r2SCAN predicts that Ti3SnH (space group No. 221) has a ρ_calc of 6.04 g/cm³, a decomposition energy ΔE_d (compound minus competing phases) of -17 meV atom⁻¹, an E_coh per atom of 4.37 eV/atom and a density of states at the Fermi energy of 0.92 per eV per atom.
r2SCAN gives KOsO3 (space group No. 166) a ρ_calc of 6.74 g/cm³, a decomposition energy ΔE_d (compound minus competing phases) of 45 meV atom⁻¹ and an E_coh per atom of 4.93 eV/atom.